{"formula": "SiF₃⁺ + F + 2e⁻ channel in electron ionization of gaseous SiF₄", "xc": "CCSD(T)//ωB97X-D3(BJ)", "remark": "not checked against measurements", "thermodynamic threshold (T = 0 K) [eV]": 16.17}
{"formula": "the gas-phase dissociative ionization e⁻ + HfPhCl3 → HfPhCl2 + Cl⁺ + 2 e⁻", "xc": "ωB97M-V//ωB97X-D3(BJ)", "remark": "not checked against measurements", "thermodynamic threshold (T = 0 K) [eV]": 18.38}
{"formula": "the gas-phase dissociative ionization e⁻ + IrBr(CO)3 → Ir(CO)3 + Br⁺ + 2 e⁻", "xc": "CCSD(T)//ωB97X-D3(BJ)", "remark": "not checked against measurements", "thermodynamic threshold (T = 0 K) [eV]": 15.21}
{"formula": "the gas-phase dissociative electron attachment e⁻ + Ir(NH2)3 → Ir(NH2)2⁻ + NH2", "xc": "B2GP-PLYP-D3(BJ)//ωB97X-D3(BJ)", "remark": "not checked against measurements; spin-contaminated", "thermodynamic threshold (T = 0 K) [eV]": 2.36}
{"formula": "the gas-phase dissociative electron attachment e⁻ + IrO2H → Ir(O)H + O⁻", "xc": "ωB97M-V//ωB97X-D3(BJ)", "remark": "not checked against measurements; unsure, as CCSD(T) disagrees", "thermodynamic threshold (T = 0 K) [eV]": 4.19}
{"formula": "gas-phase ion-pair formation e⁻ + HfCp2(NH2) → HfCp(NH2)⁺ + Cp⁻ + e⁻", "xc": "B2GP-PLYP-D3(BJ)//ωB97X-D3(BJ)", "remark": "not checked against measurements", "thermodynamic threshold (T = 0 K) [eV]": 8.91}
{"formula": "gas-phase dissociative electron attachment e⁻ + tfac → CH3C(O)CHCO + CF3⁻", "case": "parent molecule: the neutral radical of the trifluoroacetylacetonato ligand", "xc": "B2GP-PLYP-D3(BJ)//ωB97X-D3(BJ)", "remark": "not checked against measurements", "thermodynamic threshold (T = 0 K) [eV]": -0.68}
{"formula": "the gas-phase ion-pair formation e⁻ + RuBr(CO)2 → Ru(CO)2⁺ + Br⁻ + e⁻", "xc": "B2GP-PLYP-D3(BJ)//ωB97X-D3(BJ)", "remark": "not checked against measurements", "thermodynamic threshold (T = 0 K) [eV]": 7.82}
{"formula": "electron-impact fragmentation of SiH₂FI gas into the cation SiHFI⁺ and the atomic anion H⁻", "xc": "ωB97M-V//ωB97X-D3(BJ)", "remark": "not checked against measurements", "thermodynamic threshold (T = 0 K) [eV]": 10.78}
{"formula": "NH₂⁻ + La DEA channel of gaseous La(NH₂)", "xc": "r²SCAN-D4//ωB97X-D3(BJ)", "remark": "not checked against measurements; an atom's spin-orbit lowering may be too small", "thermodynamic threshold (T = 0 K) [eV]": 3.29}
{"formula": "gas-phase dissociative electron attachment e⁻ + TiCpH → TiH + Cp⁻", "xc": "r²SCAN-D4//ωB97X-D3(BJ)", "remark": "not checked against measurements", "thermodynamic threshold (T = 0 K) [eV]": 2.47}
{"formula": "gas-phase dissociative ionization e⁻ + Al(SiMe3)Cl → Al(SiMe3) + Cl⁺ + 2 e⁻", "xc": "PBE0-D3(BJ)//ωB97X-D3(BJ)", "remark": "not checked against measurements", "thermodynamic threshold (T = 0 K) [eV]": 17.13}
{"formula": "the gas-phase dissociative ionization e⁻ + TaCl3(OtBu) → TaCl3⁺ + OtBu + 2 e⁻", "xc": "r²SCAN-D4//ωB97X-D3(BJ)", "remark": "not checked against measurements", "thermodynamic threshold (T = 0 K) [eV]": 12.12}
{"formula": "gas-phase dissociative ionization e⁻ + Ni(CO)3(py) → Ni(CO)3 + pyridine⁺ + 2 e⁻", "case": "py: pyridine", "xc": "ωB97M-V//ωB97X-D3(BJ)", "remark": "not checked against measurements; the double hybrid and the other functionals disagree", "thermodynamic threshold (T = 0 K) [eV]": 9.77}
{"formula": "gas-phase ion-pair formation e⁻ + Mo(iPrCp)H → MoH⁺ + iPrCp⁻ + e⁻", "xc": "B2GP-PLYP-D3(BJ)//ωB97X-D3(BJ)", "remark": "not checked against measurements; a ground state's spin is unsure", "thermodynamic threshold (T = 0 K) [eV]": 9.16}
{"formula": "dissociative electron attachment to gas-phase MoOCl₂ yielding MoOCl⁻ + Cl", "xc": "r²SCAN-D4//ωB97X-D3(BJ)", "remark": "not checked against measurements; a ground state's spin is unsure", "thermodynamic threshold (T = 0 K) [eV]": 3.19}
{"formula": "gas-phase dissociative electron attachment e⁻ + Cu(NEt2) → Cu⁻ + NEt2", "xc": "PBE0-D3(BJ)//ωB97X-D3(BJ)", "remark": "not checked against measurements", "thermodynamic threshold (T = 0 K) [eV]": 0.71}
{"formula": "electron-impact fragmentation of CHClI₂ gas into the cation CClI₂⁺ and the atomic anion H⁻", "xc": "PBE0-D3(BJ)//ωB97X-D3(BJ)", "remark": "not checked against measurements", "thermodynamic threshold (T = 0 K) [eV]": 10.76}
{"formula": "the gas-phase ion-pair formation e⁻ + MoF3Cl → MoF3⁺ + Cl⁻ + e⁻", "xc": "r²SCAN-D4//ωB97X-D3(BJ)", "remark": "not checked against measurements", "thermodynamic threshold (T = 0 K) [eV]": 9.27}
{"formula": "TiF₂⁺ + Cl + 2e⁻ channel in electron ionization of gaseous TiF₂Cl", "xc": "ωB97M-V//ωB97X-D3(BJ)", "remark": "not checked against measurements", "thermodynamic threshold (T = 0 K) [eV]": 12.60}
{"formula": "gas-phase dissociative electron attachment e⁻ + NMe → N + CH3⁻", "xc": "CCSD(T)//ωB97X-D3(BJ)", "remark": "not checked against measurements", "thermodynamic threshold (T = 0 K) [eV]": 2.95}
{"formula": "the gas-phase dissociative ionization e⁻ + n-Si4H10 → SiH3SiH2SiH2SiH2 + H⁺ + 2 e⁻", "case": "parent molecule: tetrasilane", "xc": "r²SCAN-D4//ωB97X-D3(BJ)", "remark": "not checked against measurements", "thermodynamic threshold (T = 0 K) [eV]": 17.16}
{"formula": "ScClI⁺ + Cl + 2e⁻ channel in electron ionization of gaseous ScCl₂I", "xc": "ωB97M-V//ωB97X-D3(BJ)", "remark": "not checked against measurements", "thermodynamic threshold (T = 0 K) [eV]": 12.17}
{"formula": "gas-phase dissociative electron attachment e⁻ + ZnCl2(NHMe2) → ZnCl(NHMe2)⁻ (as loosely held pieces) + Cl", "xc": "B2GP-PLYP-D3(BJ)//ωB97X-D3(BJ)", "remark": "not checked against measurements", "thermodynamic threshold (T = 0 K) [eV]": 2.96}
{"formula": "process TaH₂Cl₂(g) + e⁻ → TaH₂Cl(g) + Cl⁺(g) + 2e⁻", "xc": "r²SCAN-D4//ωB97X-D3(BJ)", "remark": "not checked against measurements", "thermodynamic threshold (T = 0 K) [eV]": 18.11}
{"formula": "the gas-phase dissociative ionization e⁻ + SiMe2Ph → SiMePh⁺ + CH3 + 2 e⁻", "xc": "B2GP-PLYP-D3(BJ)//ωB97X-D3(BJ)", "remark": "not checked against measurements", "thermodynamic threshold (T = 0 K) [eV]": 9.92}
{"formula": "SnBr₂⁺ + Cl + 2e⁻ channel in electron ionization of gaseous SnClBr₂", "xc": "B2GP-PLYP-D3(BJ)//ωB97X-D3(BJ)", "remark": "not checked against measurements", "thermodynamic threshold (T = 0 K) [eV]": 11.33}
{"formula": "gas-phase dissociative electron attachment e⁻ + SiF3(OMe) → SiF3 + OCH3⁻", "xc": "CCSD(T)//ωB97X-D3(BJ)", "remark": "not checked against measurements", "thermodynamic threshold (T = 0 K) [eV]": 3.94}
{"formula": "the gas-phase dissociative ionization e⁻ + SnF2I → SnFI⁺ + F + 2 e⁻", "xc": "B2GP-PLYP-D3(BJ)//ωB97X-D3(BJ)", "remark": "not checked against measurements", "thermodynamic threshold (T = 0 K) [eV]": 12.02}
{"formula": "the gas-phase dissociative electron attachment e⁻ + NbO2F → NbO2 + F⁻", "xc": "r²SCAN-D4//ωB97X-D3(BJ)", "remark": "not checked against measurements", "thermodynamic threshold (T = 0 K) [eV]": 2.79}
{"formula": "PbF⁺ + F + 2e⁻ channel in electron ionization of gaseous PbF₂", "xc": "ωB97M-V//ωB97X-D3(BJ)", "remark": "not checked against measurements", "thermodynamic threshold (T = 0 K) [eV]": 11.94}
{"formula": "gas-phase dissociative electron attachment e⁻ + BCl3(NMe3) → BCl2(NMe3) + Cl⁻", "xc": "r²SCAN-D4//ωB97X-D3(BJ)", "remark": "not checked against measurements", "thermodynamic threshold (T = 0 K) [eV]": 1.18}